r2SCAN+D3(BJ)-ATM+SOC run on HfZnIn2 (C2/m, no. 12) finished: DOS within ~0.4 eV of E_F = 0.281 states/eV per atom
PET-OMAD-S (machine-learned potential) run on Al5Sb2As3 (Cm, no. 8) finished: Debye temperature derived from elastic moduli = 325.8 K
r2SCAN+SOC run on Sr2MgCu (P4mm, no. 99) finished: E_form = 0.07 eV/atom
DFT (r2SCAN) run on TaPt5 (Cmmm, no. 65) finished: DOS within ~0.2 eV of E_F = 0.698 states/eV per atom